Simulation summary

Formula, Symmetry, Case, Theory, Remark, Result
Ti2SnGeO8, "Cmm2, No. 35", -, DFT-LDA, doubtful: it includes the strain energy of another functional's geometry, ΔEf -2.76 eV per atom
FeLa2BiO6 (iron lanthanum bismuth oxide), "R-3, No. 148", -0.8% uniaxial strain along [1-100], r2SCAN meta-GGA, -, average strain perpendicular to the loading direction 0.281 %